* Y2RhIr4B4 in Fmmm, #69: r²SCAN unscreened Drude plasma frequency ħω_p 3.09 eV, unscreened plasma energy (minimum over polarisation directions) 2.43 eV, lowest bulk plasmon energy 17.18 eV, solar absorptivity of the opaque material 49 %, VLT (10 nm film) 23 %, bandwidth of hyperbolic dispersion 0.00 eV
* Ca4Rh2Zn3 in C2/m, #12: r²SCAN (remark: metallic, and in good metals electrons carry most of the heat) K/G 2.07, speed of sound (longitudinal) 4.05 km/s, shear wave velocity 2.20 km/s, average elastic wave velocity vm 2.45 km/s, θ_Debye 256 K, minimum lattice contribution to the thermal conductivity 0.58 W/m·K